Calculated properties

Formula  Method  Remark  Thermochemical threshold energy at 0 K [eV]
gas-phase dissociative electron attachment e⁻ + Te(iPr)Cl → Te(iPr) + Cl⁻  CCSD(T)//ωB97X-D3(BJ)  not checked against measurements; a structure keeps a stray imaginary mode  -0.88
gas-phase dissociative ionization e⁻ + InMe(iPr) → In(iPr)⁺ + CH3 + 2 e⁻  r2SCAN-D4//ωB97X-D3(BJ)  not checked against measurements  7.60